Simulation summary

the reaction Rh(CH2CHCHCH2)Cp(g) + 47/2 H2O2(g) → Rh(s) + 9 CO2(g) + 29 H2O(g) was studied in RPBE//rev-vdW-DF2 (remark: this method missed its lab check, putting depositions too far uphill), where its ΔE_elec of reaction equals -75.66 eV, its ΔG at 200 °C with each gas at 1 bar equals -84.72 eV, its ΔG at 300 °C with each gas at 1 bar equals -86.52 eV and its ΔG at 400 °C with each gas at 1 bar equals -88.27 eV. the reaction 22/5 Al3Sc(s) + ScCp2Cl(g) → 33/10 Al4C3(s) + 0.03333 Sc2C3(s) + 1/3 ScCl3(s) + 5 ScH2(s) was studied in optB88-vdW//rev-vdW-DF2 (remark: this method missed its lab check, putting depositions too far uphill), where its ΔE_elec of reaction equals -8.66 eV, its ΔG at 200 °C with each gas at 1 bar equals -7.99 eV, its ΔG at 300 °C with each gas at 1 bar equals -7.61 eV and its ΔG at 400 °C with each gas at 1 bar equals -7.24 eV.